{"formula": "amorphous In-Ga-Zn oxide (In:Ga:Zn = 1:4:1)", "case": "In atom (bonded to 6 O at 2.10 to 2.20 Å), defect-free, quenched sample 3", "xc": "r2SCAN with semicore states", "remark": "such values missed their lab check, which had only other elements; a learned potential made the glass", "¹¹⁵In quadrupolar coupling constant C_Q [MHz]": 90}
{"formula": "reaction NiCp(NO)* → Ni(Cp)* + NO* on Si-terminated NiSi2(111) precovered with 5.2 CH3 per nm²", "case": "supercell area of 1.15 nm²", "xc": "rev-vdW-DF2", "stretched Ni-N bond length in the TS geometry (bond breaking) [angstrom]": 2.45, "imaginary frequency of the transition state (magnitude, rigid slab) [cm^-1]": 132, "Bader charge on the adsorbate in the transition state (net) [e]": -0.85, "zero-point vibrational energy correction to the forward reaction barrier [eV]": -0.02}
{"formula": "a single Ag adatom on monolayer 1T-SnS2", "xc": "transition-state theory on r2SCAN+rVV10", "remark": "this method missed its lab check on barriers; may depend on the cell and k-mesh", "per-path rate constant for hopping in the lowest-barrier direction at 25 °C [s⁻¹]": 2.2e+07, "per-path rate constant for hopping in the lowest-barrier direction at 100 °C [s⁻¹]": 2.2e+08, "per-path rate constant for hopping in the lowest-barrier direction at 250 °C [s⁻¹]": 3e+09, "per-path rate constant for hopping in the lowest-barrier direction at 400 °C [s⁻¹]": 1.3e+10}
{"formula": "alpha-alumina", "sg": "R-3c", "case": "N–Mg defect pair (NO–MgAl), lowest-energy configuration for each charge state", "xc": "HSE06", "remark": "the supercell may bias an open shell's anisotropy; not checked against measurements", "lowest eigenvalue of the elastic dipole tensor in charge state 0 (positive for lattice expansion) [eV]": 8.5, "intermediate eigenvalue of the elastic dipole tensor in charge state 0 (positive for lattice expansion) [eV]": 10.0, "largest principal value of the elastic dipole tensor in charge state 0 (positive for lattice expansion) [eV]": 16.7}